1. ZnAgYLa (space group P4mm): r2SCAN meta-GGA field gradient Vzz (Ag) -1.74 ×10²¹ V/m², field gradient's asymmetry (Ag) 0.00, field gradient Vzz (Zn) -0.04 ×10²¹ V/m²